| crystal | symmetry | theory | remark | highest-frequency Γ mode without LO–TO splitting [cm^-1] |
|---|---|---|---|---|
| hexagonal tin nickel germanide (SnNi3Ge2) | P6/mmm | HSE06 | without LO-TO splitting | 299 |